compound	space group	case	functional	electron affinity [eV]
tetragonal Ag3InGa2Se6	I-4, #82	(105) facet, top layer Se, then Ga and Se, from the bulk band edges	hybrid DFT (HSE06)	4.8